Simulation summary

1. Y$_{2}$FeCo$_{2}$ (Immm): r2SCAN+DMFT at 600 K with a fixed double counting, paramagnetic paramagnet's gap by DMFT 0.0 eV, largest instantaneous local moment along one axis by DMFT 2.35 μB, paramagnet's largest lasting local moment along one axis by DMFT 1.85 μB
2. MnFeB$_{3}$ (Cmcm): PBEsol+DMFT at 600 K with a fixed double counting, paramagnetic paramagnet's gap by DMFT 0.0 eV, largest instantaneous local moment along one axis by DMFT 2.31 μB, paramagnet's largest lasting local moment along one axis by DMFT 1.47 μB
3. VMn$_{3}$P$_{4}$ (Pm): r2SCAN+DMFT at 600 K with a fixed double counting, paramagnetic paramagnet's gap by DMFT 0.0 eV, largest instantaneous local moment along one axis by DMFT 2.22 μB, lasting local moment by DMFT 1.23 μB
4. Mn2VGa (Fm-3m), double counting: fixed, bands: r2scan, kelvin: 600: r2SCAN+DMFT at 600 K with a fixed double counting, paramagnetic paramagnet's gap by DMFT 0.0 eV, largest instantaneous local moment along one axis by DMFT 2.39 μB
5. Ti3NbAl2 (P-3m1): PBEsol+DMFT at 600 K with a fixed double counting, paramagnetic paramagnet's gap by DMFT 0.0 eV, mass enhancement by DMFT 1.20, electronic heat capacity coefficient γ by DMFT, per formula unit 19.4 mJ/(mol K²), largest instantaneous local moment along one axis by DMFT 1.73 μB, paramagnet's largest lasting local moment along one axis by DMFT 0.25 μB
6. Y$_{4}$Ni$_{2}$Zn$_{3}$ (P2/m): r2SCAN+DMFT at 600 K with a fixed double counting, paramagnetic paramagnet's gap by DMFT 0.0 eV, mass enhancement by DMFT 1.03, electronic heat capacity coefficient γ by DMFT, per formula unit 12.6 mJ/(mol K²), largest instantaneous local moment along one axis by DMFT 0.96 μB, paramagnet's largest lasting local moment along one axis by DMFT 0.02 μB
7. α-Ti$_{3}$SiC$_{2}$, double counting: fixed, bands: r2scan, kelvin: 600: r2SCAN+DMFT at 600 K with a fixed double counting, paramagnetic paramagnet's gap by DMFT 0.0 eV, mass enhancement by DMFT 1.10 [measured: Ti3SiC2 (P63/mmc): band gap 0 eV (a metal, no gap)]
8. inverse Heusler Fe$_{2}$CoSi, j: 0.5, double counting: fixed, bands: r2scan, kelvin: 600: r2SCAN+DMFT at 600 K with J = 0.5 eV and a fixed double counting, paramagnetic paramagnet's gap by DMFT 0.0 eV, paramagnet's largest lasting local moment along one axis by DMFT 1.40 μB, largest instantaneous local moment along one axis by DMFT 2.05 μB
9. TiV$_{2}$C$_{3}$ (C2/m): r2SCAN+DMFT at 600 K with a fixed double counting, paramagnetic paramagnet's gap by DMFT 0.0 eV, mass enhancement by DMFT 1.17, instantaneous local moment by DMFT 1.709 μB
10. FeCo$_{4}$In$_{5}$ (P4/mmm): PBEsol+DMFT at 600 K with a fixed double counting, paramagnetic paramagnet's gap by DMFT 0.0 eV, largest instantaneous local moment along one axis by DMFT 2.41 μB, lasting local moment by DMFT 2.05 μB
11. V$_{2}$SnC MAX phase: r2SCAN+DMFT at 600 K with a fixed double counting, paramagnetic paramagnet's gap by DMFT 0.0 eV, mass enhancement by DMFT 1.24, largest instantaneous local moment along one axis by DMFT 1.79 μB, paramagnet's largest lasting local moment along one axis by DMFT 0.18 μB
12. Fe$_{3}$Pt$_{5}$ (Ibam): r2SCAN+DMFT at 600 K with a fixed double counting, paramagnetic paramagnet's gap by DMFT 0.0 eV, largest instantaneous local moment along one axis by DMFT 2.88 μB, paramagnet's largest lasting local moment along one axis by DMFT 2.66 μB